CNH2(ads) → NH2(ads) + C(ads) on Al-terminated Al3Ti(110); harmonic transition-state theory on RPBE//rev-vdW-DF2; log10 of the forward rate constant in s⁻¹ (200 °C): 4.6; log10 of the forward rate constant in s⁻¹ (300 °C): 6.2; log10 of the forward rate constant in s⁻¹ (400 °C): 7.3
cubic yttrium oxide, point defect Mo_i; HSE06 hybrid DFT; distance from the Mo atom to its nearest neighbour, O (charge 0): 2.30 Å
two-atom system of uncharged O and Ga in free space, most stable electronic state found; scalar-relativistic r2SCAN; highest occupied orbital energy (0.4 Å apart): -2.96 eV; highest occupied orbital energy (0.45 Å apart): -2.74 eV; highest occupied orbital energy (0.5 Å apart): -2.54 eV; highest occupied orbital energy (0.6 Å apart): -2.23 eV; highest occupied orbital energy (0.7 Å apart): -1.67 eV; highest occupied orbital energy (0.8 Å apart): -1.99 eV
Ru(0001), with a quarter layer of O in hcp hollows (2×2), surface O atom (bonded to Ru, and to Si of the adsorbate; 0.9 Å above the adsorbate-free surface's top heavy atom) beside reacted SiH3 (split into SiH2 (on O and Ru) and H (on Ru)), coverage 0.99 per nm²; r2SCAN ΔSCF on r2SCAN+rVV10 geometries (remark: its lab check passed, but had no case like this; other products may be lower); core-level O 1s binding energy (from the Fermi level, calibrated to one measured line): 529.01 eV
gas-phase dissociation NiCpH⁻ → NiCp + H⁻; ωB97M-V//ωB97X-D3(BJ) (remark: not checked against measurements; the double hybrid and the other functionals disagree); dissociation energy at 0 K: 3.27 eV
SiO2/Si3N4 interface model 2, O atom (bonded to 2 Si at 1.69 to 1.70 Å with an angle of 115°; 2.3 Å from the defect's centre; 2.1 Å into the amorphous Si3N4 from the interface) at a Si dangling bond (backed by three N) (charge 0; spin moment 1 μB; 2.3 Å into the amorphous Si3N4 from the interface) in a stack; r2SCAN ΔSCF on HSE06 geometries (remark: atoms' shifts narrowly missed their lab check; one small model of the interface; the mean of any spin-split line; includes this model's interface dipole); core-level O 1s binding-energy shift (relative to the mean line inside the amorphous SiO2 without the defect): -0.75 eV
two-atom system of uncharged Mg and I in free space, b = 0 trajectory on the lowest electronic state found, as a function of relative translational energy; scalar-relativistic CCSD(T) (remark: not checked against measurements); distance of closest approach (at 1 eV): 1.966 Å; distance of closest approach (at 3 eV): 1.856 Å; distance of closest approach (at 10 eV): 1.638 Å; distance of closest approach (at 30 eV): 1.355 Å; distance of closest approach (at 100 eV): 1.028 Å; distance of closest approach (at 300 eV): 0.783 Å
Ti(C6H6)2 on Si-precovered (15.4 nm⁻²), Si-terminated C54-TiSi2(111), slab area 1.82 × 10⁻¹⁴ cm² per cell; r2SCAN+rVV10//rev-vdW-DF2 (remark: the same calculation in rev-vdW-DF2 missed its lab check on clean surfaces; the surface itself rearranges; the layer is metastable); adsorption energy (negative if bound): -1.67 eV; change in adsorption energy from the clean surface (positive if weaker): -0.51 eV
hydroxylated monoclinic ZrO2(-111), with 4.5 bridging OH per nm², reaction O-H* + Ru(PhEt)(Et-chd) → O-Ru(Et-chd)(PhEt·H)* (Ru(PhEt)(Et-chd) = (1-ethyl-1,4-cyclohexadiene)(ethylbenzene)ruthenium), 1.33 nm² cell; optB88-vdW//r2SCAN+rVV10 (remark: not checked against measurements); reaction energy (from the separated reactants to the adsorbed products): -0.17 eV
a-In–Ga–Zn–O with cation ratio In:Ga:Zn = 1:1:4, Zn atom (bonded to 4 O; 3.37 Å from the defect) at an O vacancy holding one H (charge +1; as H on metal; the missing O was bonded to 1 Ga and 3 Zn; nearest metals Ga at 1.7 Å, Zn at 1.9 Å, Zn at 2.5 Å, Zn at 2.6 Å and Zn at 3.2 Å); r2SCAN meta-GGA (remark: not checked against measurements; a learned potential made the glass; includes a lasting rearrangement of the glass; without the cell's charged background, about 0.2 eV higher per unit of positive charge; with the core hole its sign may differ); initial-state Zn 1s binding-energy shift (relative to its element's mean in the defect-free film): -0.35 eV; initial-state Zn 1s binding-energy shift (relative to the same atom without the defect): -0.22 eV
gas-phase reaction Al(CH2CHCH2)Cl2 → AlCl2 + CH2CHCH2; CCSD(T)//PBE0-D3(BJ) (remark: not checked against measurements; the program warned about an electronic state); reaction enthalpy at 298 K: 280.3 kJ/mol
surface step H2O* + F* → HF* + OH* on the (111) face of copper; harmonic transition-state theory on RPBE//rev-vdW-DF2 (remark: a lower minimum lies just before the saddle); log10 of the forward rate constant in s⁻¹ (200 °C, per site at unit coverages): 11.0; log10 of the forward rate constant in s⁻¹ (300 °C, per site at unit coverages): 11.3; log10 of the forward rate constant in s⁻¹ (400 °C, per site at unit coverages): 11.5
ionizing electron–Sb(SiH3)3 collision producing Sb(SiH3)2 + SiH3⁺ + 2e in the gas phase; PBE0-D3(BJ)//ωB97X-D3(BJ) (remark: not checked against measurements); thermochemical threshold energy at 0 K: 10.76 eV
two-atom system of uncharged Hg and Tl in free space, b = 0 trajectory on the lowest electronic state found, as a function of relative translational energy; scalar-relativistic CCSD(T) (remark: not checked against measurements); distance of closest approach (at 300 eV): 1.072 Å
Al2Y (Fd-3m, No. 227), point defect Y_i, non-split, open-site interstitial, lowest E_f of those found; r2SCAN meta-GGA; relaxation volume (96-site supercell): 34.5 Å³; Bader charge of the interstitial Y atom: 0.55 e
a-In–Ga–Zn–O with cation ratio In:Ga:Zn = 3:1:2, O atom (bonded to 2 In, 1 Ga and 1 Zn; 3.43 Å from the defect) at an O vacancy (charge 0; the missing O was bonded to 3 In; nearest metals In at 1.3 Å, In at 1.9 Å, In at 2.6 Å, In at 3.6 Å and Zn at 3.8 Å); LAK on r2SCAN geometries (remark: such values missed their lab check; a learned potential made the glass); quadrupole coupling C_Q of ¹⁷O: -3.73 MHz
monoclinic hafnium oxide (P2_1/c, No. 14), point defect Ca_Hf, -2 charge state, excluding phonon scattering by free carriers, isotropic average; HSE06 (partly with r2SCAN force constants) + T-matrix and Boltzmann transport (remark: the same calculation in r2SCAN missed its lab check on dopants that give free carriers; the defect's scattering is probably a little low; the host's anharmonic force constants fit less well than usual); threshold defect concentration (lowering the lattice thermal conductivity at 300 K by 10%): 8.4e+19 cm⁻³
In-Zn-O in the amorphous phase (In:Zn at. ratio 1:1), O atom (neighbours Zn at 1.99 Å (which has 3 O), In at 2.08 Å (5 O), In at 2.11 Å (5 O), Zn at 2.42 Å (4 O); 2.39 Å from the defect) at an O vacancy (charge 0; the missing O was bonded to 1 In and 3 Zn; nearest metals Zn at 1.5 Å, Zn at 1.7 Å, Zn at 1.7 Å, Zn at 2.7 Å and In at 3.0 Å), 1 eV broadening applied, energy calibrant: measured ZnO peak; LAK with a full core hole on r2SCAN geometries (remark: such values missed their lab check; a learned potential made the glass; it may ionize in a larger cell; includes a lasting rearrangement of the glass); onset of the O K-edge absorption (where the cross-section reaches 0.25 Mb): 531.03 eV; centroid of the O K-edge absorption (over 528 to 548 eV): 538.21 eV; peak energy of the O K-edge absorption (1st of 2 peaks): 533.4 eV; peak energy of the O K-edge absorption (2nd of 2 peaks): 542.0 eV
O-doped wurtzite AlN with O on 6.25% of anion sites and charge-compensating vacancies on 2.08% of cation sites, (0001) film, biaxial misfit strain -3%, Al47N45O3 computational cell; r2SCAN+rVV10 (remark: this method missed its lab check); electromechanical coupling kt²: 2.8 %
amorphous Si3N4 with 4.3 NH2 and 4.3 NH per nm², full inhibitor layer of 1,2,4-triazole (bound by triazole + NH2* → C2H2N3* + NH3), 1.16 nm² cell, 3.4 molecules per nm²; optB88-vdW//r2SCAN+rVV10 (remark: r2SCAN+rVV10 missed its lab check on layers' densities and losses; one patch of a glass that a learned potential made; the slab has a lower form; this layer may not form); mean reaction energy per molecule: -0.31 eV; reaction energy of putting back the most weakly held molecule: -0.08 eV
MgO (Fm-3m), vacancy of Mg, charge +1, spin 3/2, about C2v symmetry, nucleus: O with 5 Mg at 2.12 to 2.23 Å, with the most spin, mean of 2 alike; HSE06 hybrid DFT (remark: HSE06, which gave the structure, may spread the hole too far); net p spin on the atom (in its PAW sphere): 0.621 electrons
LiTaO3 (R3c), LiNbO3-type structure, in shear on (0001) along [1-100], other stresses relaxed; r2SCAN meta-GGA; true shear stress (at 1.4% shear strain): 1.35 GPa; true shear stress (at 3.5% shear strain): 3.25 GPa; true shear stress (at 7% shear strain): 5.90 GPa; true shear stress (at 10.5% shear strain): 7.80 GPa; true shear stress (at 12.2% shear strain): 8.31 GPa; true shear stress (at 14% shear strain): 8.54 GPa
zinc-blende GeSi (F-43m), interstitial Cr, in the growth that favours it most, with chemical potentials relative to the elements of -0.79 eV for Cr; r2SCAN with HSE06 band edges (remark: a lower state may be missing; not checked against measurements); formation energy with Fermi level at valence band top (charge +1): 2.23 eV; formation energy with Fermi level at valence band top (charge 0): 3.16 eV; formation energy with Fermi level at valence band top (charge -1): 4.36 eV; formation energy with Fermi level in mid gap: 2.78 eV
In-Zn-O in the amorphous phase (In:Zn at. ratio 1:2), O atom (neighbours In at 2.06 Å (which has 3 O), In at 2.19 Å (6 O), In at 2.20 Å (6 O); 1.71 Å from the defect) at an O vacancy holding two H (charge 0; as two H on metals; the missing O was bonded to 4 In; nearest metals In at 2.3 Å, In at 2.6 Å, In at 2.6 Å, In at 2.8 Å and Zn at 3.0 Å); r2SCAN meta-GGA (remark: not checked against measurements; a learned potential made the glass; with the core hole its sign may differ); initial-state O 1s binding-energy shift (relative to its element's mean in the defect-free film): -0.31 eV; initial-state O 1s binding-energy shift (relative to the same atom without the defect): -0.65 eV
perovskite SrTiO3:Hf (1 Hf_Ti per 4 f.u.), (110) epi layer, fully strained to SrRuO3, sp. gr. P1; r2SCAN+rVV10 (remark: not checked against measurements; for one orientation of the dopants); effective coordination number of Hf: 6; largest displacement of Hf from its ideal site: 0.03 Å; mean bond length of Ti: 1.947 Å; shortest bond of Ti: 1.885 Å; effective coordination number of Ti: 5.8; largest displacement of Ti from its ideal site: 0.10 Å
wurtzite AlN (P63mc), O on N's site next to Zn on Al's site, in its lowest form at each charge; r2SCAN meta-GGA (remark: one charge would lose its carrier to a band; not checked against measurements); transition level above valence band (+1/0): -0.01 eV; pressure coefficient of the transition level's height above the valence band (+1/0): 1 meV/GPa; pressure coefficient of the transition level's depth below the conduction band (+1/0): 41 meV/GPa
gas-phase reaction NbCl4(SH) → NbCl4 + SH; ωB97M-V//PBE0-D3(BJ) (remark: not checked against measurements); bond dissociation enthalpy at 298 K: 197.2 kJ/mol; Gibbs energy of reaction at 298 K and 1 bar: 150 kJ/mol; Gibbs energy of reaction at 500 K and 1 bar: 118 kJ/mol; Gibbs energy of reaction at 700 K and 1 bar: 87 kJ/mol
T-phase (P4mm) PbZr0.5Ti0.5O3 (001) layer between two grounded Al (001) contacts, 17 cation planes thick, ending in PbO, ordered alloy, fcc Al strained to fit the film, abrupt single-domain model; r2SCAN+rVV10 (remark: this method missed its lab check; an electrode reconstructed; includes any change in the interface's bonding); change in the electron barrier on polarization switching (pointing away from the electrode minus toward it): 0.71 eV; change in the electron barrier on polarization switching (pointing away from the electrode minus toward it, scaled to a thick film): 0.76 eV; effective screening length: 0.040 Å
an isolated pair of neutral Co and Pb atoms, lowest electronic state found, spin-unrestricted; scalar-relativistic r2SCAN (remark: spin-contaminated, so the true ground state's may differ); net number of unpaired spins (1.8 Å apart): 1; net number of unpaired spins (2 Å apart): 1; net number of unpaired spins (2.2 Å apart): 1
gas-phase reaction LiEt → LiH + C2H4; ωB97M(2)//PBE0-D3(BJ) (remark: not checked against measurements; the saddle lies below the separated products); activation enthalpy at 298 K (one step): 78.9 kJ/mol
gaseous SiEt3, name: triethylsilicon; binary-encounter-Bethe (BEB) theory on Hartree-Fock orbitals with an ωB97M-V threshold (remark: not checked against measurements); total electron-impact ionization cross section at 50 eV: 19.3 Å²; total electron-impact ionization cross section at 70 eV: 20.2 Å²; total electron-impact ionization cross section at 100 eV: 19.4 Å²; total electron-impact ionization cross section at 200 eV: 15.1 Å²; total electron-impact ionization cross section at 500 eV: 8.70 Å²; total electron-impact ionization cross section at 1000 eV: 5.23 Å²
reaction I2* → 2 I* on Al-terminated γ-TiAl(110); RPBE//rev-vdW-DF2 (remark: the saddle is mainly another motion than the bond's breaking); activation barrier from the adsorbed reactant: 0.17 eV; energy of the transition state relative to the gas-phase reactant: -0.73 eV